Calculated properties

Within LDA, a neutral In vacancy in Sc2InAlN4 (space group P4/mmm) (32-atom cell, from the pure elements) (remark: doubtful: it includes the strain energy of another functional's geometry) is found to have a formation energy E_f of 4.11 eV.